Simulation summary

A (100) slab of CsNaPo (P4/nmm, no. 129) (13.4 Å thick film) was studied in HSEsol, where its computed min. direct gap equals 1.976 eV.